| crystal | space group | case | functional | result |
|---|---|---|---|---|
| Sc₃Au₂Ga | P4/mmm, no. 123 | - | r2SCAN meta-GGA | elastic tensor component C33 137.3 GPa; elastic tensor component C44 55.86 GPa; Poisson's ratio νH in the Hill approximation 0.323; longitudinal sound speed in the polycrystalline material 4.298 km/s; shear sound speed (polycrystalline) 2.196 km/s; Debye temperature from elastic constants 273.4 K |
| CsClF₆ | R3̄m, no. 166 | - | DFT (PBEsol) | elastic tensor component C33 14.96 GPa; elastic tensor component C44 2.93 GPa; median energy of optical transitions 6.886 eV; Poisson's ratio νH in the Hill approximation 0.359; longitudinal sound speed in the polycrystalline material 2.138 km/s; shear sound speed (polycrystalline) 1.003 km/s |
| Ca₃Al₃Si₂TaO₁₄ | P321, no. 150 | - | DFT (PBEsol) | elastic tensor component C33 236.2 GPa; elastic tensor component C44 45.58 GPa; Poisson's ratio νH in the Hill approximation 0.320; longitudinal sound speed in the polycrystalline material 6.482 km/s; shear sound speed (polycrystalline) 3.336 km/s; Debye temperature from elastic constants 488.0 K |
| La3In3ZrTe8 | R-3m | on the lattice of Y3In3ZrTe8 | r2SCAN meta-GGA | elastic tensor component C33 53.05 GPa; elastic tensor component C44 28.95 GPa; Poisson's ratio νH in the Hill approximation 0.212; longitudinal sound speed in the polycrystalline material 3.152 km/s; shear sound speed (polycrystalline) 1.905 km/s; Debye temperature from elastic constants 191.8 K |